Compound	Space group	Method	Result
TiCrB<sub>4</sub>	Immm	r2SCAN meta-GGA	L* value 78; CIELAB a* (+ red, − green) 1; CIELAB b* (+ yellow, − blue) 5; CIELAB chroma C* 5
LuCuSn	P63/mmc	r2SCAN meta-GGA	shortest Cu–Sn bond length 2.57 Å; shortest Lu–Cu bond length 3.13 Å
Tl<sub>2</sub>CaNb<sub>2</sub>O<sub>7</sub>	C2/m	r2SCAN+rVV10	number of 6s electrons per thallium atom in filled states 1.8; occupied Tl 6s band centre relative to the VBM -3.39 eV; number of 6p electrons per thallium atom in filled states 0.6; occupied Tl 6p band centre relative to the VBM -3.52 eV; number of 4d electrons per niobium atom in filled states 2.5; occupied Nb 4d band centre relative to the VBM -4.42 eV
CaZn<sub>9</sub>In<sub>2</sub>	R-3m	r2SCAN meta-GGA	wavelength of the dip in R(λ) 660 nm; R<sub>min</sub> at the reflectivity dip 77 %
BaPt<sub>6</sub>Ga<sub>4</sub>	P-6m2	r2SCAN meta-GGA	shear modulus μ 45.1 GPa; modulus of elasticity in tension 123 GPa; transverse contraction ratio 0.37; density ρ 14 g/cm3; B 156 GPa; elastic anisotropy (universal index) 0.02
YbZn<sub>2</sub>Sb<sub>2</sub>	P-3m1	r2SCAN+rVV10	mean atomic volume 24.6 A^3/atom
K<sub>5</sub>H<sub>3</sub>S<sub>5</sub>O<sub>14</sub>	C2/m	r2SCAN meta-GGA	hull distance 105 meV per atom; atomization energy per atom 4.01 eV per atom; density ρ 2.26 g/cm3
ScSe<sub>2</sub>S	Cmcm	HSE06 hybrid DFT	calculated band gap 0.00 eV